Simulation summary

Task: estimate the r2SCAN meta-GGA result for TaMoN2 [No. 12].
Answer: volume 11.7 Å3/atom

Task: estimate the r2SCAN meta-GGA result for Cu4Al4TeS7 [No. 38] (no spin).
Answer: volumetric mass density 3.84 g cm⁻³ and cohesive energy (E_coh) 4.17 eV per atom

Q: What does HSE06 hybrid DFT give for Li3VSe4 [No. 121]?
A: The calculated smallest valence-to-conduction band separation at the same k-point is 2.32 eV and the calculated Eg^SOC is 2.04 eV.

Q: What does r2SCAN meta-GGA give for Sr3GaO [Imma]?
A: The E_form is -1.38 eV per atom.

Task: estimate the r2SCAN meta-GGA result for Cu2Hg2Be3SiTe8 [No. 5].
Answer: E_form -0.21 eV per atom

Q: What does r2SCAN meta-GGA give for langasite-type Ca3Ga2Ge4O14?
A: The hydrogenic donor ionization energy ED is 27.0 meV, the effective donor Bohr radius aD is 15.2 angstrom and the static dielectric constant for point-charge screening is 17.9.

Q: What does r2SCANh give for TlReO3 [C2/c]?
A: The calculated E_gap is 0.00 eV.

Q: What does r2SCAN meta-GGA give for Ru4Si3 [No. 62]?
A: The total magnetic moment per atom is 0.00 μB per atom.

Q: What does r2SCAN meta-GGA give for CoGaSn [No. 216]?
A: The calculated E_gap is 0.00 eV.

Task: estimate the r2SCAN+rVV10, against HSE06's band edges result for a H interstitial defect (H_i) in Be2PoTe [No. 26].
Answer: donor energy level below the bottom of the conduction band 2.02 eV, acceptor level above the VBM 0.36 eV, depth of the deepest CTL from the closest band edge 0.36 eV and formation energy of H_i⁺ at the VBM 1.76 eV

Task: estimate the r2SCAN meta-GGA result for Ba2LaYPd4 [P2/c].
Answer: E_form -0.71 eV per atom

Q: What does r2SCAN0 give for Sr3Y8CrF32 [No. 8] (remark: the magnetic order is undecided)?
A: The maximum on-site magnetic moment is 3.10 μB and the saturation magnetisation μ_0M_s is 0.08 T.

Q: What does r2SCAN meta-GGA give for Ti9V9Zn17Ga37 [No. 71]?
A: The maximum on-site magnetic moment is 1.88 μB, the saturation magnetisation μ_0M_s is 0.00 T, the magnitude of the spin polarisation P at the Fermi energy is 0.00 % and the energy advantage of parallel spin alignment over the best alternative arrangement is -59 meV per magnetic atom.

Q: What does r2SCAN meta-GGA give for Ca2ThIr2 [No. 139]?
A: The total magnetic moment per atom is 0.00 μB per atom.

Task: estimate the r2SCAN0 result for RbBa2Sr2Ca2H5S4 [No. 68].
Answer: total magnetic moment per atom 0.00 μB per atom

Q: What does r2SCAN meta-GGA give for FeSi-type PtAl (110)?
A: The vacuum work function is 4.65 eV.